Computed values

1. orthorhombic RuIrO4 [Pmn21, orthorhombic], biaxially strained by +1.2% in the (001) plane: r2SCAN meta-GGA average volume per atom 10.7 Å3/atom
2. orthorhombic Ca5Ga2As4 [Cmce, orthorhombic]: r2SCAN meta-GGA density of states N(E) averaged over approximately EF ± 0.4 eV 0.119 states/eV per atom
3. hexagonal HfTaSi [P-62m, hexagonal]: WC calculated VBM–CBM gap 0.00 eV
4. Ge2MnTe4 [R-3m]: r2SCAN meta-GGA net spin moment 0.50 Bohr magnetons per atom
5. tetragonal ZrMoNi2Ge4 [P4mm, tetragonal]: DFT (PBEsol) calculated VBM–CBM gap 0.00 eV
6. Sc4CoAg3 [P4/mmm]: DFT (PBEsol) ΔEf -0.30 eV/atom
7. monoclinic ordered RuAs1.5P0.5 [Pm, monoclinic]: TASK CBM effective mass 0.64 m_e
8. RuCo3Ni [R3m]: DFT (PBEsol) density of states N(E) averaged over approximately EF ± 0.2 eV 1.277 states/eV per atom, spin polarization P close to the Fermi level -36.82 %, max. atomic spin moment ms 1.658 μB
9. CrRu2ZnN [P4/mmm]: GAM average volume per atom 12.8 Å3/atom
10. Mn7Fe [I4/mmm]: DFT (PBEsol) average volume per atom 10.5 Å3/atom
11. monoclinic Ge3As2Sb [C2/m, monoclinic], biaxially strained by +3% in the (001) plane: HSE06+D3 average volume per atom 26.9 Å3/atom
12. rhombohedral MnZn3Te4 [R3m, rhombohedral], ↑↑↓: r2SCAN meta-GGA max. atomic spin moment ms 4.253 μB, energy relative to the ferromagnetically initialized state -7.665 meV per Mn atom